{"formula": "CdZnCl4", "sg": "C2/m", "xc": "PBE+D3(BJ)", "volume [Å³/atom]": 23.2}
{"formula": "EuCo6Si6", "sg": "Immm", "xc": "PBE+U", "volume [Å³/atom]": 12.6}